{"formula": "4H-SiC", "sg": "P63mc", "case": "Be on Si's site next to Ga on Si's site, in its lowest form at each charge", "xc": "hybrid DFT (HSE06)", "remark": "the spin is unsure; the pair may not be bound; not checked against measurements", "Fermi level above E_V at which the stable charge state changes between -1 and -2, for a hydrostatic volume change of -1.5% [eV]": 1.014, "Fermi level above E_V at which the stable charge state changes between -1 and -2, for a hydrostatic volume change of +1.5% [eV]": 0.995, "thermodynamic transition level ε(-1/-2) relative to the valence band maximum under +2% biaxial strain in the (001) plane [eV]": 0.843, "(-1/-2) charge transition level above the VBM at -1% strain under uniaxial stress along [100], most favorable defect orientation [eV]": 1.006, "(-1/-2) charge transition level above the VBM at +1% strain under uniaxial stress along [100], most favorable defect orientation [eV]": 0.975}
{"formula": "cubic gallium arsenide", "case": "pair made of Mg incorporated on the Ga sublattice and an As-site vacancy, in its lowest form at each charge", "xc": "hybrid DFT (HSE06)", "remark": "the spin is unsure", "Fermi level above E_V at which the stable charge state changes between -1 and -2, for a hydrostatic volume change of -1.5% [eV]": 1.052, "defect level (-1/-2) above E_v with -2% biaxial strain in the (001) plane, in the energetically preferred orientation [eV]": 0.837, "(-1/-2) charge transition level above the VBM at -1% strain under uniaxial stress along [110], most favorable defect orientation [eV]": 0.968}
{"formula": "wurtzite aluminum nitride", "case": "pair made of C incorporated on the N sublattice and Y incorporated on the Al sublattice, in its lowest form at each charge", "xc": "hybrid DFT (HSE06)", "remark": "a doubtful electronic state; its two charges lie on unlike sites or axes; not checked against measurements", "Fermi level above E_V at which the stable charge state changes between +3 and 0, for a hydrostatic volume change of -1.5% [eV]": 0.639, "Fermi level above E_V at which the stable charge state changes between +3 and 0, for a hydrostatic volume change of +1.5% [eV]": 0.683, "thermodynamic transition level ε(+3/0) relative to the valence band maximum under -2% biaxial strain in the (001) plane [eV]": 0.784, "thermodynamic transition level ε(+3/0) relative to the valence band maximum under +2% biaxial strain in the (001) plane [eV]": 0.550, "(+3/0) charge transition level above the VBM at -1% strain under uniaxial stress along [100], most favorable defect orientation [eV]": 0.704, "(+3/0) charge transition level above the VBM at +1% strain under uniaxial stress along [100], most favorable defect orientation [eV]": 0.651}
{"formula": "wurtzite gallium nitride", "sg": "P63mc, no. 186", "case": "pair made of Cd incorporated on the Ga sublattice and interstitial Li, in its lowest form at each charge", "xc": "hybrid DFT (HSE06)", "remark": "not checked against measurements", "Fermi level above E_V at which the stable charge state changes between +1 and 0, for a hydrostatic volume change of -1.5% [eV]": 0.075, "Fermi level above E_V at which the stable charge state changes between +1 and 0, for a hydrostatic volume change of +1.5% [eV]": 0.085, "thermodynamic transition level ε(+1/0) relative to the valence band maximum under -2% biaxial strain in the (001) plane [eV]": 0.071, "(+1/0) charge transition level above the VBM at -1% strain under uniaxial stress along [100], most favorable defect orientation [eV]": 0.049, "(+1/0) charge transition level above the VBM at +1% strain under uniaxial stress along [100], most favorable defect orientation [eV]": 0.061}
{"formula": "silicon-I", "case": "pair made of a substitutional As atom and a substitutional Te atom, in its lowest form at each charge", "xc": "hybrid DFT (HSE06)", "remark": "the pair may not be bound", "Fermi level above E_V at which the stable charge state changes between +2 and +1, for a hydrostatic volume change of -1.5% [eV]": 0.032, "Fermi level above E_V at which the stable charge state changes between +2 and +1, for a hydrostatic volume change of +1.5% [eV]": 0.074, "(+2/+1) charge transition level above the VBM at +1% strain under uniaxial stress along [110], most favorable defect orientation [eV]": 0.026}
{"formula": "diamond-cubic germanium", "case": "Bi–vacancy pair, in its lowest form at each charge", "xc": "hybrid DFT (HSE06)", "remark": "the spin is unsure", "Fermi level above E_V at which the stable charge state changes between -1 and -2, for a hydrostatic volume change of -1.5% [eV]": 0.433, "Fermi level above E_V at which the stable charge state changes between -1 and -2, for a hydrostatic volume change of +1.5% [eV]": 0.424, "defect level (-1/-2) above E_v with -2% biaxial strain in the (001) plane, in the energetically preferred orientation [eV]": 0.327, "defect level (-1/-2) above E_v with +2% biaxial strain in the (001) plane, in the energetically preferred orientation [eV]": 0.231, "(-1/-2) charge transition level above the VBM at -1% strain under uniaxial stress along [110], most favorable defect orientation [eV]": 0.346, "(-1/-2) charge transition level above the VBM at +1% strain under uniaxial stress along [110], most favorable defect orientation [eV]": 0.355}
{"formula": "cubic yttria", "case": "pair made of Ge incorporated on the Y sublattice and an O-site vacancy, in its lowest form at each charge", "xc": "hybrid DFT (HSE06)", "remark": "its two charges lie on unlike sites or axes; it may have changed its form; not checked against measurements", "Fermi level above E_V at which the stable charge state changes between +3 and +1, for a hydrostatic volume change of -1.5% [eV]": 2.752, "defect level (+3/+1) above E_v with -2% biaxial strain in the (001) plane, in the energetically preferred orientation [eV]": 2.707}
{"formula": "B4 zinc oxide", "case": "pair made of Al incorporated on the Zn sublattice and Cu incorporated on the Zn sublattice, in its lowest form at each charge", "xc": "hybrid DFT (HSE06)", "remark": "its two charges lie on unlike sites or axes; not checked against measurements", "Fermi level above E_V at which the stable charge state changes between +1 and 0, for a hydrostatic volume change of -1.5% [eV]": 2.324, "Fermi level above E_V at which the stable charge state changes between +1 and 0, for a hydrostatic volume change of +1.5% [eV]": 2.306, "thermodynamic transition level ε(+1/0) relative to the valence band maximum under -2% biaxial strain in the (001) plane [eV]": 2.243, "thermodynamic transition level ε(+1/0) relative to the valence band maximum under +2% biaxial strain in the (001) plane [eV]": 2.357, "(+1/0) charge transition level above the VBM at -1% strain under uniaxial stress along [100], most favorable defect orientation [eV]": 2.293, "(+1/0) charge transition level above the VBM at +1% strain under uniaxial stress along [100], most favorable defect orientation [eV]": 2.312}
{"formula": "cubic carbon", "sg": "Fd-3m, no. 227", "case": "pair made of a substitutional Ge atom and a native C interstitial, in its lowest form at each charge", "xc": "hybrid DFT (HSE06)", "remark": "the spin is unsure", "Fermi level above E_V at which the stable charge state changes between +1 and 0, for a hydrostatic volume change of -1.5% [eV]": 0.941, "Fermi level above E_V at which the stable charge state changes between +1 and 0, for a hydrostatic volume change of +1.5% [eV]": 0.926, "defect level (+1/0) above E_v with -2% biaxial strain in the (001) plane, in the energetically preferred orientation [eV]": 0.698, "defect level (+1/0) above E_v with +2% biaxial strain in the (001) plane, in the energetically preferred orientation [eV]": 0.711, "(+1/0) charge transition level above the VBM at -1% strain under uniaxial stress along [110], most favorable defect orientation [eV]": 0.886, "(+1/0) charge transition level above the VBM at +1% strain under uniaxial stress along [110], most favorable defect orientation [eV]": 0.860}
{"formula": "HZO", "sg": "Pc, no. 7", "case": "pair made of Y incorporated on the Hf sublattice and an O-site vacancy, an ordered alloy, in its lowest form at each charge", "xc": "hybrid DFT (HSE06)", "remark": "the supercell may bias an open shell's anisotropy; its two charges lie on unlike sites or axes; not checked against measurements", "Fermi level above E_V at which the stable charge state changes between 0 and -1, for a hydrostatic volume change of -1.5% [eV]": 4.342, "Fermi level above E_V at which the stable charge state changes between 0 and -1, for a hydrostatic volume change of +1.5% [eV]": 4.317, "thermodynamic transition level ε(0/-1) relative to the valence band maximum under -2% biaxial strain in the (001) plane [eV]": 4.400, "thermodynamic transition level ε(0/-1) relative to the valence band maximum under +2% biaxial strain in the (001) plane [eV]": 4.254, "defect level E(0/-1) − E_v, uniaxially stressed along [100] to -1% strain [eV]": 4.311, "defect level E(0/-1) − E_v, uniaxially stressed along [100] to +1% strain [eV]": 4.345}
{"formula": "rhombohedral LAO", "sg": "R-3c, no. 167", "case": "pair made of Sr incorporated on the La sublattice and interstitial H, in its lowest form at each charge", "xc": "hybrid DFT (HSE06)", "remark": "rough, as the host's stress is far from linear; the pair may not be bound; depends on the cell's size; not checked against measurements", "Fermi level above E_V at which the stable charge state changes between 0 and -2, for a hydrostatic volume change of -1.5% [eV]": 4.523, "Fermi level above E_V at which the stable charge state changes between 0 and -2, for a hydrostatic volume change of +1.5% [eV]": 4.450}
{"formula": "A-type lanthana", "case": "pair made of Zr incorporated on the La sublattice and a La-site vacancy, in its lowest form at each charge", "xc": "hybrid DFT (HSE06)", "remark": "the supercell may bias an open shell's anisotropy; not checked against measurements", "Fermi level above E_V at which the stable charge state changes between -2 and -3, for a hydrostatic volume change of -1.5% [eV]": 5.105, "Fermi level above E_V at which the stable charge state changes between -2 and -3, for a hydrostatic volume change of +1.5% [eV]": 5.050, "thermodynamic transition level ε(-2/-3) relative to the valence band maximum under -2% biaxial strain in the (001) plane [eV]": 5.203, "thermodynamic transition level ε(-2/-3) relative to the valence band maximum under +2% biaxial strain in the (001) plane [eV]": 4.852, "(-2/-3) charge transition level above the VBM at -1% strain under uniaxial stress along [100], most favorable defect orientation [eV]": 5.057, "(-2/-3) charge transition level above the VBM at +1% strain under uniaxial stress along [100], most favorable defect orientation [eV]": 5.041}
{"formula": "beta-gallium(III) oxide", "case": "pair made of Zn incorporated on the Ga sublattice and interstitial Li, in its lowest form at each charge", "xc": "hybrid DFT (HSE06)", "remark": "the supercell may bias an open shell's anisotropy; not checked against measurements", "Fermi level above E_V at which the stable charge state changes between +2 and +1, for a hydrostatic volume change of -1.5% [eV]": 0.323, "Fermi level above E_V at which the stable charge state changes between +2 and +1, for a hydrostatic volume change of +1.5% [eV]": 0.448, "thermodynamic transition level ε(+2/+1) relative to the valence band maximum under +2% biaxial strain in the (001) plane [eV]": 0.344, "defect level E(+2/+1) − E_v, uniaxially stressed along [100] to -1% strain [eV]": 0.381, "defect level E(+2/+1) − E_v, uniaxially stressed along [100] to +1% strain [eV]": 0.393}
{"formula": "α-beryllium oxide", "case": "pair made of B incorporated on the Be sublattice and B incorporated on the Be sublattice, in its lowest form at each charge", "xc": "hybrid DFT (HSE06)", "remark": "not checked against measurements", "Fermi level above E_V at which the stable charge state changes between 0 and -1, for a hydrostatic volume change of -1.5% [eV]": 7.714, "Fermi level above E_V at which the stable charge state changes between 0 and -1, for a hydrostatic volume change of +1.5% [eV]": 7.465, "thermodynamic transition level ε(0/-1) relative to the valence band maximum under -2% biaxial strain in the (001) plane [eV]": 7.923, "thermodynamic transition level ε(0/-1) relative to the valence band maximum under +2% biaxial strain in the (001) plane [eV]": 7.129, "(0/-1) charge transition level above the VBM at -1% strain under uniaxial stress along [100], most favorable defect orientation [eV]": 7.682, "(0/-1) charge transition level above the VBM at +1% strain under uniaxial stress along [100], most favorable defect orientation [eV]": 7.602}